## hydroxylated hexagonal La$_2$O$_3$(0001) (10.0 OH/nm²), W atom (in F5W; bonded to 5 F, and to 2 O of the surface) of the adsorbed product of the step O-H* + WF6 → O-WF5* + HF, θ = 0.83 nm⁻²
r2SCAN on r2SCAN+rVV10 geometries results
remark: one of several forms of this termination; the surface is metastable, as it has a lower form; the product may have lower forms
Bader charge of W (ground state): 3.20 e